Simulation summary

At the r²SCAN level, the O$_{C}$–Be$_{C}$ complex in diamond (carbon) (total spin moment of 1 μB in the -1 charge state and 0 μB in the -2 charge state) (remark: this method missed its lab check) shows a (−1/−2) thermodynamic transition level above the valence band edge of 4.04 eV and a (−1/−2) thermodynamic transition level below the conduction band edge of 0.32 eV.
At the ωB97M-V/SMD//B3LYP-D4 level, Si-Si bond cleavage in Si(OH)$_{3}$-Si(SiH$_{3}$)$_{3}$ (a cluster model of silicon) by HF$_{2}$⁻ in aqueous solution (3 extra explicit H2O, [etchant] = 1 M, associative pathway) (remark: this method missed its lab check) shows a ΔE$_{elec}$ of the reactant complex vs. separated reactants of -56.8 kJ/mol, a ΔE‡_el (separated reactants → TS1, Si-F bond formation) of -30.4 kJ/mol, an electronic energy change from the separated reactants to the first intermediate (adduct) of -48.2 kJ/mol, a ΔE‡_elec (separated reactants → TS2, Si–Si bond rupture) of -40.8 kJ/mol, an E$_{el}$(INT2, bond cleaved, new group on the center) − E$_{el}$(separated reactants) of -69.8 kJ/mol and a third transition-state electronic energy for 3 hydrogen transfers, referenced to infinitely separated reactants of -39.3 kJ/mol.
According to r2SCAN+rVV10, Se on S's site in free-standing monolayer PdS2 (pentagonal) (remark: not checked against measurements) has a ΔH$_{f}$ for q = 0 with solid Se and α-S as reservoirs of 0.12 eV.
According to rev-vdW-DF2, CH$_{3}$CH$_{2}$OH* → CH$_{3}$CH$_{2}$O* + H* on Rh(111) already carrying 3.0 × 10¹⁴ PF$_{3}$/cm² (surface cell area 1.01 nm²) (remark: this method missed its lab check on clean surfaces' barriers) has a reaction barrier measured from the adsorbed reactant of 0.84 eV, a transition-state energy relative to the separately adsorbed products of 1.04 eV and a ΔΔE_TS (covered − clean, each vs. gas phase) of -0.07 eV.
According to r2SCAN+rVV10, the reaction B-N + HCl → B-Cl + H-N of one molecule with one B-N bond in amorphous sp²-BN (mean value for 3 representative bonds) (remark: this method missed its lab check on reaction energies; the glass is a bond-switching model; many such bonds gave no path) has an energy change on reaction, starting from the free gas and the gas-free glass (negative when favoured) of 0.36 eV.
According to HSE, Cr$_{i}$ in B1 lead(II) sulfide has a nearest-neighbour Cr–S distance, charge state +2 of 2.42 Å and a nearest-neighbour Cr–S distance, charge state +1 of 2.50 Å.
At the r2SCAN with a full core hole level, an O atom (neighbours Ga at 1.81 Å (which has 4 O), Ga at 1.84 Å (4 O), Zn at 2.16 Å (4 O)) in amorphous Ga-Zn oxide (Ga:Zn = 1:1) (defect-free, quenched sample 1, 1 eV broadening, energy scale calibrated to ZnO's measured peak) (remark: not checked against measurements; a learned potential made the glass) shows an O K-edge σ$_{abs}$ at peak 1 of 4 of 0.97 Mb, an oxygen K-edge photoabsorption cross section at peak 2 of 4 of 1.08 Mb, an O K-edge XANES intensity at the top of peak 3 of 4 (as a cross section) of 0.42 Mb and a σ$_{peak}$ (O K-edge, peak 4 of 4) of 0.41 Mb.
According to rev-vdW-DF2, an adsorbed B atom on the Mo(100) surface (boron in the energetically favored site, area density 1.3 nm⁻²) (remark: this method missed its lab check on pure metals) has a ΔE_B = E(B*) + (3/2) E(H$_{2}$, gas) − E(*) − E(BH$_{3}$, gas) of -2.32 eV.